At the HSE06 level, a silicon vacancy close to the interface between an Al2O3 overlayer and 4H-SiC(0001) (3.3 Å into the 4H-SiC from interface 1, the Si face, (0001), of 4H-SiC against Al2O3, at a site bonded to 4 C) (remark: one site in one model; a metastable level; the defect moves or rebonds away from this site; this method missed its lab check) shows a transition level above valence band of 4H-SiC (+1/0) of 2.11 eV, a transition level below conduction band of 4H-SiC (+1/0) of 1.02 eV, a transition level above valence band of amorphous Al2O3 (+1/0) of 3.66 eV, a transition level below conduction band of amorphous Al2O3 (+1/0) of 1.78 eV, a transition level above valence band of 4H-SiC (0/-1) of 2.10 eV and a transition level below conduction band of 4H-SiC (0/-1) of 1.03 eV.

According to HSE06, a carbon vacancy close to the interface between a SiO2 overlayer and 4H-SiC(1-100) (1.2 Å into the 4H-SiC from interface 2, at a site bonded to 4 Si) (remark: one site in one model; the carrier is trapped on other atoms nearby; involves a charge that breaks a bond of the interface's own; this method missed its lab check) has a transition level above valence band of 4H-SiC (0/-2) of 2.78 eV, a transition level below conduction band of 4H-SiC (0/-2) of 0.35 eV, a transition level above valence band of amorphous SiO2 (0/-2) of 5.28 eV and a transition level below conduction band of amorphous SiO2 (0/-2) of 2.19 eV.